Calculated properties

[transition-state theory on rev-vdW-DF2//r2SCAN+rVV10] bare W(110), (cyclopentadienyl)tris(dimethylamido)hafnium adsorbed on a full inhibitor layer of ethanol (bound by EtOH → C2H5O* + ½ H2; 6.7 per nm²), 1.48 nm² cell (remark: not checked against measurements; with estimated vibrations): log10 of the molecular desorption rate constant in s⁻¹ at 150 °C = 12.5
[ωB97M-V//ωB97X-D3(BJ)] WO₂Cl₂ + SiH₂Cl₂ → WO(SiH₂ClO)Cl₃ (addition, gas phase) (remark: not checked against measurements): enthalpy of the singlet transition state relative to the separated reactants at 298 K = 44.4 kJ mol⁻¹
[r2SCAN + T-matrix and Boltzmann transport] wurtzite AlN (P63mc), Pt on Al's site, charge -3, Pt relaxed off the site, no free-carrier scattering, 1e20 defects/cm³ (remark: this method missed its lab check on dopants that give free carriers; the defect's scattering is probably a little low): phonon thermal conductivity normal to the c-axis at 300 K = 73.8 W m⁻¹ K⁻¹, lattice contribution to the thermal conductivity in the c direction at 300 K = 82.9 W m⁻¹ K⁻¹
[ωB97X-D3(BJ)] gaseous CdF2⁻, doublet, anion of: cadmium difluoride: zero point energy (ZPE) = 0.056 eV
[r2SCAN+rVV10] Mo_Hf defect in a free-standing 1T-HfS₂ monolayer (remark: not checked against measurements): formation energy when neutral (from bcc Mo and hcp Hf) = 4.07 eV
[r2SCAN+rVV10] single Mo adatom on freestanding graphene with one C vacancy, lattice expanded 6% in both in-plane directions, where it lands (remark: this method missed its lab check): d⊥ from the sheet mid-plane = 1.03 Å
[harmonic transition-state theory on r2SCAN+rVV10//rev-vdW-DF2] CCN* → CN* + C* on Co/Si-terminated CoSi(100) (remark: the same calculation in rev-vdW-DF2 missed its lab check on barriers; the slab's lower magnetic state isn't used): decadic logarithm of the forward rate coefficient in s⁻¹ at 200 °C = -6.1, decadic logarithm of the forward rate coefficient in s⁻¹ at 300 °C = -2.6, decadic logarithm of the forward rate coefficient in s⁻¹ at 400 °C = -0.2
[HSE] Si, substitutional tellurium impurity (Te_Si), in its lowest form at each charge: (+2/+1) charge transition level above the VBM at -1.5% hydrostatic volume change = 0.711 eV, (+2/+1) charge transition level above the VBM at +1.5% hydrostatic volume change = 0.732 eV, defect level E(+2/+1) − Ev, (001) biaxial strain of -2% = 0.582 eV, defect level E(+2/+1) − Ev, (001) biaxial strain of +2% = 0.541 eV, defect level E(+2/+1) − Ev, uniaxially stressed along [110] to -1% strain = 0.637 eV, defect level E(+2/+1) − Ev, uniaxially stressed along [110] to +1% strain = 0.676 eV
[ωB97M-V//ωB97X-D3(BJ)] e + NOI → I + NO+ + 2e (dissociative ionization, gas phase) (remark: not checked against measurements): thermochemical threshold at 0 K = 9.77 eV
[LAK + defect scattering theory] cubic Mo (Im3̄m), substitutional selenium impurity (Se_Mo): dilute-limit defect resistivity per at.% = 9.01 μΩ cm per at.%
[rev-vdW-DF2] substitutional Sc on the W site in freestanding 2H-WS₂ monolayer (remark: a lower bound, as the guest's own compounds aren't counted; not checked against measurements): uncharged-defect formation energy (W-rich, μ_Sc from bulk hcp Sc) = 0.19 eV, uncharged-defect formation energy (S-rich, μ_Sc from bulk hcp Sc) = -2.30 eV
[HSE] t-phase Hf₀.₅Zr₀.₅O₂ (space group P42/nmc) with 3.12 cation% Ge and 3.12 cation% Ti, stress-free, one quasi-random Hf15Zr15GeTiO64 cell (remark: not checked against measurements; the tetragonal cell is distorted, and is tetragonal only on average): shortest lattice parameter of the pseudocubic cell = 5.059 Å, intermediate axis length of the pseudocubic unit cell = 5.066 Å, largest pseudocubic lattice parameter = 5.212 Å
[r2SCAN+rVV10] perovskite-phase SrTiO₃ with Ba occupying 3 of the Sr sites in 4 formula units, lowest arrangement found, (001) film at -2% biaxial strain, space group P4mm (remark: not checked against measurements; for one orientation of the dopants): greatest distance of any O atom from its ideal site = 0.05 Å
[HSE06-D3(BJ)//r2SCAN+rVV10] amorphous SiO₂ surface with an OH density of 4.1 nm⁻², reaction O-Si(nPr)Cl2* + H2O → O-Si(nPr)Cl(OH)* + HCl (co-reactant's ligand exchange; following O-H* + Si(nPr)Cl3 → O-Si(nPr)Cl2* + HCl; the grafted Si is bonded to one O of the surface), 1.45 nm² cell (remark: r2SCAN+rVV10 missed its lab check on barriers; a lower path may exist; one patch of a glass that a learned potential made): energy barrier measured from the adsorbed state = 0.86 eV, apparent activation energy (TS relative to the separated reactants) = 0.33 eV, Ea,rev (from adsorbed products) = 0.68 eV
[PW6B95-D3(BJ)//ωB97X-D3(BJ)] the gas-phase reaction SiCl3(CH2CH2CH3) + SiH3OH → SiCl2(OSiH3)(CH2CH2CH3) + HCl, second reactant: a molecular model of a lone silanol, in its smallest model; surface modeled: silica (remark: not checked against measurements): ΔrH(298 K) = -33.9 kJ mol⁻¹
[LC-ωPBE-D3(BJ)/SMD//B3LYP-D4 with no outer waters] the aqueous equilibrium [Hf(OH)2(H2O)6]²⁺ + C6H6O2 ⇌ [Hf(C6H5O2)(OH)(H2O)5]²⁺ + 2 H2O, ligand, in any protonation state: catecholate (remark: not checked against measurements, and ωB97M-V/SMD's mean absolute error on binding constants is 8.1 log units): base-10 logarithm of the equilibrium constant at 25 °C = 4.0
[r²SCAN] amorphous In-Ga-Zn oxide (In:Ga:Zn = 1:1:4), O atom (bonded to 2 In and 1 Ga; 3.12 Å from the defect) at interstitial H (charge -1; as H on metal; nearest metals Ga at 1.6 Å, In at 2.2 Å, Zn at 2.5 Å, In at 3.4 Å and Ga at 3.5 Å) (remark: such values missed their lab check; a learned potential made the glass; usually not the lowest form at this charge; includes a lasting rearrangement of the glass): oxygen-17 quadrupolar coupling C_Q = 4.24 MHz, ηQ = 0.65
[harmonic transition-state theory on rev-vdW-DF2] reaction Ru(dmpd)* + O* → Ru(CH3C(CH2)CC(CH2)CH3)* + OH* on Ru(10-11), dmpd: 2,4-dimethylpentadienyl (remark: this method missed its lab check on barriers): log10 of the forward rate constant in s⁻¹ at 200 °C, per site at unit coverages = -2.3, log10 of the forward rate constant in s⁻¹ at 300 °C, per site at unit coverages = 0.5, log10 of the forward rate constant in s⁻¹ at 400 °C, per site at unit coverages = 2.5, log10(k_rev/s⁻¹) at 300 °C, per site at unit coverages = 2.8
[r2SCAN+rVV10//rev-vdW-DF2] surface reaction CF₂C(O)CC(CF₃)O_ads → CF₃C(O)CCO_ads + CF₂_ads over Ir(211) (remark: the same calculation in rev-vdW-DF2 missed its lab check): activation barrier relative to the adsorbed reactant = 0.68 eV
[B2GP-PLYP-D3(BJ)//ωB97X-D3(BJ)] gas-phase ion-pair formation e⁻ + AlMe2(CH2tBu) → AlMe(CH2tBu)⁺ + CH3⁻ + e⁻ (remark: not checked against measurements): thermochemical threshold at 0 K = 9.22 eV
[r²SCAN] amorphous mixed oxide of indium, gallium and zinc in the atomic proportions 2:1:1, Zn atom (bonded to 5 O; 2.46 Å from the defect) at interstitial H (charge +1; as a hydroxyl; nearest metals Ga at 2.3 Å, Zn at 2.5 Å, In at 2.7 Å, Ga at 2.7 Å and Zn at 2.8 Å) (remark: such values missed their lab check; a learned potential made the glass; the sign means little, as η is near 1): ⁶⁷Zn NMR quadrupolar coupling parameter C_Q = 27.7 MHz, ηQ = 0.98
[PBEsol (partly with r2SCAN force constants) + T-matrix and Boltzmann transport] cubic BN, sodium interstitial defect (Naᵢ), charge +1, no free-carrier scattering (remark: the same calculation in r2SCAN missed its lab check on dopants that give free carriers; the defect's scattering is probably a little low): κ_lat(300 K) at a defect concentration of 1×10¹⁷ cm⁻³ = 865 W m⁻¹ K⁻¹, phonon thermal conductivity at 300 K and a defect density of 1 × 10¹⁸ cm⁻³ = 837 W m⁻¹ K⁻¹, κL at 300 K with 1 × 10¹⁹ defects/cm³ = 662 W m⁻¹ K⁻¹, lattice thermal conductivity at 300 K for a defect concentration of 1 × 10²⁰ cm⁻³ = 322 W m⁻¹ K⁻¹, phononic thermal conductivity at 300 K with 1 × 10²¹ defects per cubic centimetre = 121 W m⁻¹ K⁻¹
[r2SCAN+rVV10] HfCl₄ adsorbed on fluorinated bixbyite Y₂O₃(111) with 9.3 F per nm², coverage 0.52 per nm², intact (remark: not checked against measurements; one of several forms of this termination): Ead (negative values indicate attraction to the surface) = -2.73 eV
[LDA] Pbcn-phase Hf₀.₅Zr₀.₅O₂:Mo (Mo on 12.5% of cation sites) with compensating cation vacancies on 6.25% of cation sites, stress-free, one quasi-random Zr14Hf12Mo4O64 cell (remark: not checked against measurements): energy relative to the polar orthorhombic Pca2_1 phase = 1.9 meV per formula unit